Calculated properties

Within PBEsol+D3, lanthanum thallium aluminum oxide (La2TlAlO6) [P4/mmm] (remark: doubtful: it includes the strain energy of another functional's geometry) is found to have a ΔH_f of -2.5 eV per atom.
Within SevenNet-l3i5 (machine-learned potential), ordered Cs0.8K0.2F [C2/m] is found to have a wavenumber of the lowest-lying optical phonon at the Brillouin zone centre (negative if imaginary) of 40.33 cm-1.
Within PBEsol, Sr2PtSeO6 [C2/m] is found to have a D_calc of 6.104 g/cm3, a ⟨d_NN⟩ of 1.985 Å, a unit cell dimension a of 10.49 Å, a unit-cell parameter b of 5.329 Å, a lattice parameter c of 5.717 Å and a conventional unit-cell parameter β of 111.8 °.
Within GW (G0W0@LDA), wurtzite aluminum nitride (uniaxially strained by +1% along [0001]) is found to have a calculated smallest valence-to-conduction band gap at the same k-point of 5.686 eV. In the lab, unstrained AlN (wurtzite, P63mc) shows a band gap of 6.2 eV (300 K, direct).
Within PBE, ordered PtSi0.25Ge0.75 [Pm] is found to have a mean bond length between the Pt site and its 4 nearest neighbours of 2.527 Å.
Within PBEsol, Al4N3As [P3m1] is found to have a D_calc of 3.512 g/cm3, a ⟨d_NN⟩ of 1.960 Å, a unit cell dimension a of 3.050 Å, a lattice parameter c of 13.20 Å and a mean distance between the Al site and its first-shell neighbors of 1.879 Å.
Within GFN1-xTB (tight binding), Ga3PAs2 [P3m1] is found to have an elastic stiffness coefficient c44 of 28.28 GPa, a ν_VRH of 0.281, a Vickers hardness (empirical model) of 4.699 GPa, a longitudinal sound velocity v_l (polycrystalline) of 4.715 km/s, a polycrystalline transverse sound velocity of 2.601 km/s and a Debye temperature from elastic constants of 301.4 K.
Within HSE06@PBE, SnGe3Se4 [Pm] (+1.5% biaxial strain in the (001) plane) (remark: doubtful: the step to a band edge, which was taken from another method's bands, may not hold here) is found to have a calculated smallest valence-to-conduction band gap at the same k-point of 1.215 eV.
ordered Ta0.5Nb0.5P [Imm2] was studied in PET-MAD-S 1.6 (machine-learned potential), where its mean atomic volume equals 16 Å^3/atom.
indium gallium aluminum arsenide (In2Ga3AlAs6) [Cm] (under biaxial strain of +0.5% in the (001) plane) was studied in PBEsol, where its mean atomic volume equals 25 Å^3/atom.
An isolated sheet of titanium tin sulfide (TiSnS4) (+2.4% equibiaxial in-plane strain) was studied in PET-MAD-S 1.6 (machine-learned potential), where its strain energy per atom equals 11.69 meV atom⁻¹ and its average in-plane stress (tensile positive) equals 2.046 N/m.
Within PET-OMat-S (machine-learned potential), In2CS [P3m1] is found to have a G_VRH of 33.30 GPa, a VRH-averaged elastic modulus E of 84.79 GPa, an elastic stiffness coefficient c11 of 123.8 GPa, an elastic stiffness coefficient c12 of 46.48 GPa, an elastic stiffness coefficient c13 of 25.25 GPa and an elastic stiffness coefficient c33 of 120.9 GPa.